First-principles data

When Ir2 P2 Sr1 (I4/mmm, tetragonal) (ε = +3% along [110], all other strain components zero) is calculated with optB88-vdW, the DOS near EF (about ±0.2 eV) is 0.469 states/eV per atom.
When Al2 N2 Nb1 W3 (P3m1, trigonal) is calculated with r²SCAN, the DOS near EF (about ±0.2 eV) is 0.632 states/eV per atom.
When Pd3SeS5 (R3) (+2% biaxial strain in the (0001) plane) is calculated with optB88-vdW, the DOS near EF (about ±0.2 eV) is 0.357 states/eV per atom.
We ran GGA-PBEsol on Zr2CrRh (Cmmm) and found that its DOS near EF (about ±0.2 eV) is 0.914 states/eV per atom, its near-EF spin polarization is -47.85 % and its largest local magnetic moment (spin contribution) is 0.877 μB.
When YN2 (Fm-3m) is calculated with DFT-LDA, the DOS near EF (about ±0.2 eV) is 1.151 states/eV per atom and the mean Fermi speed is 3.793 10⁵ m/s.
When In1 Ta7 (Cmmm, orthorhombic) (under an applied pressure of 3 GPa) is calculated with LAK, the DOS near EF (about ±0.2 eV) is 0.736 states/eV per atom.
We ran SCAN on Hf1 Si4 Ti5 (P4/m, tetragonal) and found that its DOS near EF (about ±0.2 eV) is 0.753 states/eV per atom.
When Fe2 Hf1 (Fd-3m, cubic) (↑↑ spin arrangement) is calculated with TM, the DOS near EF (about ±0.2 eV) is 0.623 states/eV per atom, the near-EF spin polarization is 5.84 % and the largest local magnetic moment (spin contribution) is 1.869 μB.
We ran r²SCAN on MoCo2Cu (I4/mmm) and found that its DOS near EF (about ±0.2 eV) is 0.580 states/eV per atom and its mean Fermi speed is 3.767 10⁵ m/s.
We ran HSE on Ag1 Au1 Cu3 In1 (P3m1, trigonal) and found that its DOS near EF (about ±0.2 eV) is 0.238 states/eV per atom.
We ran HSE on Al2 Co1 Rh1 (Fm-3m, cubic) and found that its DOS near EF (about ±0.2 eV) is 0.190 states/eV per atom and its mean Fermi speed is 5.937 10⁵ m/s.
When O1 Ti2 (P42/mnm, tetragonal) is calculated with r2SCAN+SOC, the DOS near EF (about ±0.2 eV) is 0.599 states/eV per atom.
When Al5 S4 Si1 (I4/m, tetragonal) (under an applied pressure of 8 GPa) is calculated with GGA-PBEsol, the DOS near EF (about ±0.2 eV) is 0.257 states/eV per atom.
When A15 Mo is calculated with PBEsol+SOC, the DOS near EF (about ±0.2 eV) is 0.626 states/eV per atom.
We ran GGA-PBEsol on Al1 In1 Ta1 Zr1 (P4mm, tetragonal) (remark: doubtful) and found that its DOS near EF (about ±0.2 eV) is 0.558 states/eV per atom and its mean Fermi speed is 3.953 10⁵ m/s.
We ran HSEsol on C4 V3 W1 (P4/mmm, tetragonal) and found that its DOS near EF (about ±0.2 eV) is 0.412 states/eV per atom, its elastic stiffness constant C11 is 720.7 GPa, its elastic stiffness constant C12 is 254.5 GPa, its elastic stiffness constant C13 is 160.9 GPa and its elastic stiffness constant C44 is 222.7 GPa.
When Al1 Ca2 Cu3 Pb4 (P-4m2, tetragonal) is calculated with TM, the DOS near EF (about ±0.2 eV) is 0.358 states/eV per atom.
We ran GGA-PBEsol on Al1 Au1 O6 Ti2 (P4/mmm, tetragonal) (remark: doubtful: the average over energy may be far from the value at the Fermi level itself, and can even change the other way) and found that its DOS near EF (about ±0.2 eV) is 0.227 states/eV per atom.
We ran r²SCAN on Co2 Cu1 In2 (I4/mmm, tetragonal) (ε = +2.4% along [100], all other strain components zero) and found that its DOS near EF (about ±0.2 eV) is 0.633 states/eV per atom, its near-EF spin polarization is -66.59 % and its largest local magnetic moment (spin contribution) is 1.793 μB.
When As2 Ho1 I1 O4 (P4/mmm, tetragonal) is calculated with PBEsol+SOC, the DOS near EF (about ±0.2 eV) is 0.311 states/eV per atom, the largest local magnetic moment (spin contribution) is 3.691 μB and the maximum magnitude of the site-projected orbital moment is 3.169 μB.
When FeIr2Co (Pmmn) is calculated with MS-PBEl, the DOS near EF (about ±0.2 eV) is 0.913 states/eV per atom, the near-EF spin polarization is 46.61 % and the largest local magnetic moment (spin contribution) is 2.415 μB.
When As1 Co1 (P63/mmc, hexagonal) is calculated with DFT-LDA, the DOS near EF (about ±0.2 eV) is 0.598 states/eV per atom and the mean Fermi speed is 5.038 10⁵ m/s.
When In4AlN4Sb (R3m) (-1% biaxial strain in the (0001) plane) is calculated with DFT-LDA, the DOS near EF (about ±0.2 eV) is 0.165 states/eV per atom.
When Ta2Ru4CoNi (P4/mmm) (-2% uniaxial strain along [001]) is calculated with r²SCAN, the DOS near EF (about ±0.2 eV) is 0.968 states/eV per atom and the uniaxial stress (tension positive) is -3.142 GPa.
When Ge3 S4 Te2 (P3m1, trigonal) (biaxially strained by +0.5% in the (0001) plane) is calculated with r2SCAN-L, the DOS near EF (about ±0.2 eV) is 0.513 states/eV per atom.
We ran rVV10 on Cu3 Pd5 (P4/mmm, tetragonal) and found that its DOS near EF (about ±0.2 eV) is 1.093 states/eV per atom.
We ran r²SCAN on Ti3InO (Cmcm) (at 9 GPa) and found that its DOS near EF (about ±0.2 eV) is 0.528 states/eV per atom.
When La2 Ni1 O6 V1 (R-3, rhombohedral) (under an applied pressure of 4.5 GPa) is calculated with MVS, the DOS near EF (about ±0.2 eV) is 0.521 states/eV per atom, the near-EF spin polarization is -100 % and the largest local magnetic moment (spin contribution) is 1.605 μB.
When L12 FePd3 (Pm-3m) (at 5 GPa) is calculated with DFT-LDA, the DOS near EF (about ±0.2 eV) is 1.133 states/eV per atom, the near-EF spin polarization is -55.36 % and the largest local magnetic moment (spin contribution) is 3.098 μB. When FePd3 (Cu3Au type, Pm-3m) at ambient pressure is measured, the ordered moment is 2.73 μB (for Fe, 300 K, neutron diffraction and magnetization).
When Lu1 Mg6 Y1 (P4/mmm, tetragonal) is calculated with GGA-PBEsol (remark: doubtful), the DOS near EF (about ±0.2 eV) is 0.873 states/eV per atom.
We ran WC on Ag2 N2 Ti1 (P-3m1, trigonal) and found that its DOS near EF (about ±0.2 eV) is 0.247 states/eV per atom.
We ran DFT-LDA on Al2 C1 N1 Y6 (P4/mmm, tetragonal) and found that its DOS near EF (about ±0.2 eV) is 0.325 states/eV per atom.